First-principles data

1. clean tungsten (110) surface, reaction MoF6 → MoF6* (between the inhibitors) at a full inhibitor layer of pyridine (bound by pyridine → C5H4N* + ½ H2; 4.7 per nm²), less one molecule per cell,, surface cell area 1.48 nm², p = 10 Pa: transition-state theory on r2SCAN+rVV10 (remark: not checked against measurements; from a constrained structure, not a true saddle; the adsorbed precursor is ionized, so this holds only at about one per cell; the inhibitors move aside, over an unknown barrier; the top may be a constrained point on the way into the layer; with estimated vibrations) log10 of the frequency factor for reaction of the adsorbed molecule in s⁻¹ at 400 °C 12.2, log10(k/s⁻¹) from the adsorbed state at 400 °C 11.8
2. amorphous SiO2 dried to 1.4 free OH per nm², with strained Si atoms exposed, reaction Si3H8 → SiH2(SiH3)* + SiH3* (opening one of the surface's Si-O bonds), surface cell area 1.45 nm², p = 10 Pa: transition-state theory on r2SCAN+rVV10 (remark: this method missed its lab check on sticking probabilities; one patch of a glass that a learned potential made; the slab has a lower form; with estimated vibrations) log10 of the frequency factor for reaction of the adsorbed molecule in s⁻¹ at 250 °C 11.6, log10(k/s⁻¹) from the adsorbed state at 250 °C 0.7